Calculated properties

Calculations on Ge dangling bond back-bonded to three Ge atoms, plus added NH2, near the GeO2/Ge(001) interface (1.4 Å from interface 2 on the Ge side) with HSE06 (remark: one site in one model; the site was built around H, so may be tight; a lower structure may be missing; the passivant also bonds to other atoms; its depth differs with its charge; not checked against measurements) yield a binding energy (positive if bound) relative to a free NH2 radical (charge 0 before and after) of 2.85 eV, a binding energy (positive if bound) relative to a free NH2 radical (Fermi level at the VBM of Ge) of 2.85 eV, a binding energy (positive if bound) relative to a free NH2 radical (Fermi level at mid-gap of Ge) of 2.64 eV and a binding energy (positive if bound) relative to a free NH2 radical (Fermi level at the CBM of Ge) of 2.31 eV.